Crystal	Space group	Functional	Electron effective mass [m0]
CsLaTe2	R3m	PBEsol+D3(BJ)	0.62